The Mo_W defect in W (Pm-3n) (most stable of the symmetry-inequivalent sites) was studied in PBEsol on r2SCAN geometries (remark: not checked against measurements), where its solution energy (against bulk Mo) equals 0.07 eV. Within RPBE on rescaled r2SCAN geometries, I at a vacancy trap on the Os sublattice of OsAl (Pm-3m) (I coordinated by 8 Al and 6 Os, vacancy formation energy included, I from HI releasing H2, removed Os referenced to elemental Os) (remark: not checked against measurements) is found to have a solution energy (without zero-point energy) of 4.57 eV and a solution energy (with zero-point energy from r2SCAN) of 4.59 eV.